* tetragonal intermetallic NaLi2Ag2 in P4/mmm, tetragonal: r²SCAN crystal density 3.90 g/cm^3, decomposition energy ΔEd (compound minus competing phases) 122 meV atom⁻¹, cohesive energy Ec 2.01 eV atom⁻¹, DOS at EF 0.32 per eV per atom
* monoclinic Mg2Sn2As3P in C2, monoclinic: phonons at Γ and the response to a field (r2SCAN) εs (AMSET input) 11.7, polar phonon effective energy ħω_eff 34 meV
* cubic intermetallic LiRuIn2 in Fm-3m, cubic, (211) face: GGA-PBEsol E_vac − EF 4.05 eV
* rhombohedral In2BiTe (indium bismuth telluride) in R-3m, rhombohedral: Meep, on r2SCAN polarization extinction ratio (PER) of the wire grid at 248 nm 17.7 dB, wire grid polarizer transmission (248 nm) 44 %
* β-Nb2N: phonons alone in PBEsol, at 300 K electron mean free path at 300 K 5.9 nm
* tetragonal MgCd2ZnS4 (magnesium cadmium zinc sulfide) in I-4, tetragonal: r2SCAN+rVV10 theoretical Eg 2.31 eV
* AgHg2GaS4 in I-42m: vdW-DF-cx magnetization M 0.00 μ_B/atom
* monoclinic Ti3NbO8 (titanium niobium oxide) in P2/m, monoclinic: r²SCAN bulk modulus K 222 GPa
* Ti6N in P-31m: r²SCAN crystal density 4.65 g/cm^3, decomposition energy ΔEd (compound minus competing phases) 22 meV atom⁻¹, cohesive energy Ec 5.30 eV atom⁻¹, DOS at EF 0.75 per eV per atom
* calcium-ferrite-type CaGa2O4: r2SCAN0 theoretical lowest direct bandgap 6.66 eV, crystal density 5.75 g/cm^3, decomposition energy ΔEd (compound minus competing phases) 11 meV atom⁻¹
* orthorhombic TiSnO4 (titanium tin oxide) in Cmmm, orthorhombic: r2SCAN+U κph,a (300 K, r2SCAN+U BTE) 8.27 W m-1 K-1, lattice thermal conductivity along the b axis at 300 K (BTE, r2SCAN+U) 3.96 W m-1 K-1, κL along c at 300 K (r2SCAN+U, phonon BTE) 15.30 W m-1 K-1, largest eigenvalue of κ_lat (r2SCAN+U, phonon BTE, T = 300 K) 15.30 W m-1 K-1, r2SCAN+U BTE phonon MFP at 50% thermal conductivity accumulation at 300 K 11.2 nm, directionally averaged isotopically pure lattice thermal conductivity κ_lat at 300 K from the Boltzmann transport equation with r²SCAN+U 9.29 W m-1 K-1
* tetragonal intermetallic MgAu2 in I4/mmm, tetragonal: r2SCAN+rVV10 magnetization M 0.00 μ_B/atom